Computed values

| compound | space group | theory | bulk elastic modulus [GPa] |
|---|---|---|---|
| FeAuGa$_{2}$ | #123 | PBEsol | 150 |
| Sc$_{3}$InN$_{4}$ | #221 | SevenNet-0 (machine-learned potential) | 200 |